First-principles data

formula  space group  case  functional  remark  result
MgO(100) with 2 Cl substituted for each O at 2.8 per nm², from the bare surface  -  recoil ejection of Mg from the surface, θ = 0° kick along the outward normal to Mg, anchored by 1 Mg-O and 3 Mg-Cl bonds, 0.40 Å below the highest atom, 1.41 nm² cell, 0 K  r2SCAN meta-GGA  -  Mg–O distance (bond to the surface, before recoil) 2.11 angstrom; average Mg-Cl bond length to the surface before the kick 2.30 angstrom; Bader partial charge on the recoil magnesium atom before it is kicked 1.64 e; mean Bader charge ⟨q_Cl⟩ of its bonding partners before the recoil -0.85 e; mean Bader charge ⟨q_O⟩ of its bonding partners before the recoil -1.68 e
Ru-Al compound RuAl  Pm-3m  under uniaxial tension along [210], all other stress components relaxed  r2SCAN meta-GGA  past the first instability in r2SCAN  shortest Ru–Ru bond length at peak stress among bonds present in the unstrained crystal 2.84 angstrom; maximum Ru-Ru distance at maximum stress among pairs that are neighbors at zero strain 3.52 angstrom; shortest Al–Al bond length at peak stress among bonds present in the unstrained crystal 2.84 angstrom; maximum Al-Al distance at maximum stress among pairs that are neighbors at zero strain 3.52 angstrom; shortest Ru–Al bond length at peak stress among bonds present in the unstrained crystal 2.56 angstrom; maximum Ru–Al bond length at peak stress (bonds as defined in the unstrained crystal) 2.82 angstrom
gaseous Hf(OH)3F  -  -  ωB97X-D3(BJ)  -  molecular dipole moment 3.01 D
gas-phase ion-pair formation e⁻ + Nb(O)HEt2 → Nb(O)Et2⁺ + H⁻ + e⁻  -  -  r2SCAN-D4//ωB97X-D3(BJ)  not checked against measurements  thermodynamic threshold energy at 0 K 8.66 eV
(101) face of alpha-cristobalite SiO2 carrying 4.9 hydroxyls per square nanometre as single silanols  -  Zr atom (in C12H29O4Zr; bonded to 4 O, and to 2 O of the surface) of reacted Zr(OiPr)4 (turned into C12H29O4Zr (with H from the slab, on O)), adsorbed at an areal density of 0.61/nm²  HSE06 ΔSCF on r2SCAN+rVV10 geometries  not checked against measurements; other products may be lower; less sure for a transition metal in a compound  core-level Zr 3d5/2 binding-energy shift (relative to Zr bonded to 4 O in gaseous Zr(OiPr)4) 0.08 eV
grain-boundary diffusion of Ge along the (11-22)[1-100] symmetric tilt boundary of hcp Ru  -  -  RPBE  the same calculation in r2SCAN missed its lab check  segregation energy from the energetically most favorable site in bulk ruthenium (negative if exothermic) -0.34 eV
clean wurtzite ZnO(10-10) surface  -  ligand transfer O* + WOF4 → O-WOF3* + F*, which hands F to a top Zn atom (originally bonded to 3 O), 1.34 nm² slab cell  r2SCAN+rVV10  -  d(F–Zn) of the new bond in the product 2.07 angstrom; d(W–O) of the new bond in the product 1.85 angstrom
Rh(111)/Pca2_1-Hf0.5Zr0.5O2(111)/Rh(111) junction in short circuit  -  6 cation planes thick, ordered alloy, fcc Rh strained to fit the film, abrupt single-domain model, polarization counted from cubic fluorite, with 1 O added for each outermost cation at its top interface, polarized toward the top interface  HSE06 band edges on the r2SCAN+rVV10 line-up  this method missed its lab check  electron SBH at the interface on the tail side of the polarization vector 2.60 eV; conduction-band offset from the electrode Fermi level (P toward the interface) 3.38 eV; Schottky barrier for holes ΦBp (P away from the contact) 3.16 eV; hole Schottky barrier height with polarization pointing toward the interface 2.38 eV